{"formula": "short-circuited Ru(0001)/wurtzite Al0.67Sc0.33N(0001)/Ru(0001) capacitor", "case": "8 cation planes thick, ordered alloy with zigzag chains of the rarer cation, hcp Ru strained to fit the film, abrupt single-domain model, with 1/3 N added for each outermost cation at its top interface, polarized away from the top interface, at the interface that the polarization points away from", "xc": "r2SCAN+rVV10", "remark": "not checked against measurements", "surface density of contacts between the film's N and the electrode's Ru [per nm²]": 21.7, "shortest N(film)–Ru(electrode) distance [Å]": 1.87, "mean contact distance d(N_film–Ru_electrode) [Å]": 2.14, "surface density of contacts between the film's Sc and the electrode's Ru [per nm²]": 14.5, "shortest Sc(film)–Ru(electrode) distance [Å]": 2.88, "mean contact distance d(Sc_film–Ru_electrode) [Å]": 3.36}
{"formula": "alpha-Al2O3", "sg": "R-3c", "case": "Al-site Rh, charge -1, spin 1/2, about C1 symmetry, nucleus: O with 3 Al at 1.77 to 1.89 Å and 1 Rh at 2.16 Å, 2.16 Å from the atom with the most spin", "xc": "PBEsol on HSE06 geometries", "¹⁷O Fermi contact term [MHz]": -75.1, "¹⁷O dipolar hyperfine coupling T (A∥ = a_iso + 2T) [MHz]": -15.2, "¹⁷O nuclear quadrupole coupling e²Qq/h [MHz]": 2.01, "Voronoi spin population of the atom [electrons]": 0.095}